DFT results

1. SrZnBiF [P4/nmm], S substituting for Bi, 1 in 8: PET-OMat-S (machine-learned potential) substitutional energy -1.04 eV
2. Li2EuGeS4 [I-42m]: HSE06 magnetic moment per atom 0.88 μB/atom
3. Y2HfGa2 [P4/mbm, tetragonal], (100) face, film thickness 10.9 Å: HSE12s (remark: doubtful: it includes the strain energy of another functional's geometry) surface energy σ 1.75 J/m2
4. Ba2Cu2SSe2 [C2/m, monoclinic], neutral missing selenium atom (v_Se), periodic cell with 28 atoms: CAM-B3LYP calculated widest DOS gap near the Fermi level EF 3.687 eV, calculated ε(lowest unoccupied) − ε(highest occupied) 3.687 eV
5. tetragonal TaNi3, (100) face, film thickness 5.4 Å: r2SCAN+rVV10 work function 4.63 eV
6. Sr2PdGa10 [I4/mmm, tetragonal], (101) face, film thickness 4.3 Å: HSE06 work function 3.80 eV
7. HfZrVTeSe5 [P1, triclinic]: rVV10 magnetic moment per atom 0.14 μB/atom
8. CdBi2PbO6 [R3, rhombohedral]: HISS calculated widest DOS gap near the Fermi level EF 3.787 eV, calculated ε(lowest unoccupied) − ε(highest occupied) 3.787 eV
9. TiCoPtAl [I-4m2], Zr substituting for Ti, 1 in 8: HSE12s (remark: doubtful: the average over energy may be far from the value at the Fermi level itself, and can even change the other way) average DOS within approximately ±0.4 eV of the Fermi level 0.103 states/eV per atom
10. IrRh4Al5 [P4/mmm, tetragonal], neutral missing aluminum atom (v_Al) (site 2 of 3), 40-atom supercell, referenced to the pure elements: MS-PBEl (remark: doubtful: it includes the strain energy of another functional's geometry) formation energy E_f 2.64 eV
11. Ni2AgCu5 [Pmm2, orthorhombic], (110) face, film thickness 4.2 Å: PBEsol average DOS within approximately ±0.2 eV of the Fermi level 0.936 states/eV per atom
12. Sb3AsS6, neutral S vacancy (site 5 of 6) in a sheet, 40-atom cell: MS-B86bl (remark: doubtful) ionization potential (IP) 5.17 eV